compound; symmetry; functional; total magnetic moment per atom [μB per atom]
ZnBe4O5; I-4; r2SCAN+U; 0.00